DFT results

rev-vdW-DF2//r²SCAN+rVV10 gives the etch step (*O)3Si(OH) + HF(g) → (*O)2SiF(OH) + *OH (HF breaking the Si-O back bond, with a neighbouring group of the surface as the proton's relay) on hydroxylated α-cristobalite SiO2(101) with 4.9 single silanols per nm² (1.63 nm² supercell) (remark: not checked against measurements) a ΔE_ads before reaction (negative if bound) of -0.65 eV, a reaction energy relative to the separated reactants of 0.30 eV and a reaction energy from the separated reactants to the product, at the best site found of -0.33 eV.
HSE06 hybrid DFT predicts that K on In's site in ZnInGaO4 in R3m (remark: may be too deep) has a zero-phonon transition energy for electron capture by the q = -1 defect of 2.05 eV, a reorganization energy for electron capture by the q = -1 defect of 1.05 eV, an average phonon energy ⟨ħω⟩ for electron trapping at a defect of charge -1 of 43 meV, a S (Huang–Rhys, lower bound) for e⁻ capture at q = -1 of 24.5, a classical barrier for nonradiative electron capture in the -1 charge state of 0.24 eV and a luminescence band maximum for radiative capture of an electron by the defect with charge -1 of 1.00 eV.